First-principles data

- OH-terminated 4H-SiC(0001) (one OH per surface Si atom), band of the Si-O stretch of OH bonded to Si (3 modes per cell) at the reacting site before the step O-H* + SiMe3(NMe2) → O-SiMe3* + HNMe2, simulation cell of 1.0 nm²: rev-vdW-DF2 (remark: an idealized termination) harmonic wavenumber (intensity-weighted mean) 843 cm-1
- WF$_{5}$ + GeH$_{3}$F abstraction channel of the gas-phase WF$_{6}$ + GeH$_{3}$ reaction: PW6B95-D3(BJ)//ωB97X-D3(BJ) (remark: the same calculation in ωB97M-V missed its lab check on activation energies; strong spin-orbit coupling is left out) activation enthalpy at 298 K (from separated reactants, doublet path) -10.7 kJ/mol
- amorphous Ga$_{2}$O$_{3}$ (a-Ga$_{2}$O$_{3}$), Ga atom (bonded to 4 O; 1.45 Å from the defect) at an O vacancy (charge +2; the missing O was bonded to 3 Ga; nearest metals Ga at 1.4 Å, Ga at 2.0 Å, Ga at 2.3 Å, Ga at 2.7 Å and Ga at 3.3 Å): r²SCAN (remark: not checked against measurements; a learned potential made the glass; without the cell's charged background, about 0.2 eV higher per unit of positive charge; with the core hole its sign may differ) initial-state Ga 1s binding-energy shift (relative to its element's mean in the defect-free film) -0.12 eV, initial-state Ga 1s binding-energy shift (relative to the same atom without the defect) -0.18 eV
- beta-Si$_{3}$N$_{4}$, carbon-aluminum pair ($\mathrm{C_{Si}}$–$\mathrm{Al_{Si}}$), global-minimum configuration found for each charge state: HSE06 (remark: the pair may not be bound; its two charges lie on unlike sites or axes; not checked against measurements) transition level above valence band (-1/-2) 4.63 eV, pressure coefficient of the transition level's height above the valence band (-1/-2) 49 meV/GPa, pressure coefficient of the transition level's depth below the conduction band (-1/-2) -35 meV/GPa